[r2SCAN+rVV10] initially clean Ge(100)-p(2×2) with buckled dimers after adsorption of 12.5 Br atoms per nm², surface unit cell of 1.28 nm² (remark: a rebuilt layer, which a real surface needn't reach; from a provisional projection): mean Br-Ge ICOHP (added Br bonded to 1 Ge) = -5.52 eV, mean Br-Ge bond order ICOBI (added Br bonded to 1 Ge) = 0.88